Compound & Symmetry & Functional & Result \\
\hline
TaWSe4 & P-3m1, trigonal & r2SCAN+D4 & ρλ 30.8 10⁻¹⁶ Ω m²; best-axis ρλ product 20.5 10⁻¹⁶ Ω m²; current spin polarisation (positive for majority spin) 0.00 % \\
epsilon-Ti2N & - & r2SCAN & ρλ 13.0 10⁻¹⁶ Ω m²; best-axis ρλ product 7.4 10⁻¹⁶ Ω m²; ρ × λ (worst-case axis) 20.7 10⁻¹⁶ Ω m²; current spin polarisation (positive for majority spin) 0.00 % \\
PtGe2 & Fm-3m & r2SCAN & ρλ 11.4 10⁻¹⁶ Ω m²; best-axis ρλ product 11.4 10⁻¹⁶ Ω m²; ρ × λ (worst-case axis) 11.4 10⁻¹⁶ Ω m²; current spin polarisation (positive for majority spin) 0.00 % \\
Fe3Co4Ga & Im-3m & r2SCAN & ρλ 16.3 10⁻¹⁶ Ω m²; best-axis ρλ product 16.3 10⁻¹⁶ Ω m²; ρ × λ (worst-case axis) 16.3 10⁻¹⁶ Ω m²; current spin polarisation (positive for majority spin) 94 % \\